Computed values

Task: estimate the DFT-r2SCAN result for PdGaCl6 (P-1).
Answer: ρ 3.739 g/cc, average nearest-neighbour interatomic distance 2.326 Å, unit cell dimension a 5.964 Å, b 5.992 Å, lattice parameter c 6.420 Å and mean radius of the first coordination shell around the chlorine site 2.374 Å

Task: estimate the DFT (LDA) result for TlZnSbBr6 (P312).
Answer: m_h* (harmonic average over directions) 2.686 m_e

Task: estimate the PBEsol+DMFT result for Hf2Ni2Zn3 (C2/m).
Answer: largest long-lived d-shell local moment in the paramagnetic state 0.046 μB, largest unscreened (instantaneous) d-shell local moment 0.996 μB and quasiparticle mass enhancement 1.067

Q: What does DFT-r2SCAN give for KLuTe2 (P63/mmc)?
A: The m_h* (harmonic average over directions) is 0.387 m_e, the G_H is 19.59 GPa, the Hill-averaged Young's modulus is 48.65 GPa, the elastic constant C11 is 60.96 GPa and the elastic constant C12 is 19.47 GPa.

Q: What does GW (G₀W₀@r2SCAN) give for In3Ga4AlAs8 (Pm)?
A: The calculated minimum direct band gap is 0.759 eV and the median energy of optical transitions is 4.508 eV.

Q: What does r2SCAN+D3(BJ) give for C6H4ClNO (P21) (+2% biaxial strain in the (100) plane, other dimensions held) (remark: doubtful)?
A: The m_h* (harmonic average over directions) is 3.547 m_e.

Task: estimate the DFT-PBEsol result for stannite-type Cu2HgSnS4.
Answer: reflectivity at 589 nm 28.27 %, refractive index at a wavelength of 589 nm 2.902, optical extinction coefficient at a wavelength of 589 nm 0.978, refractive index at a wavelength of 193 nm 2.018 and optical extinction coefficient at a wavelength of 193 nm 1.781

Task: estimate the DFT-r2SCAN result for La3Rh2NiSn3 (P-62m).
Answer: density of states within about 0.2 eV of the Fermi energy 0.528 states/eV per atom, G_H 41.37 GPa, Hill-averaged Young's modulus 108.5 GPa, elastic constant C11 140.7 GPa, elastic constant C12 66.71 GPa and elastic constant C13 72.69 GPa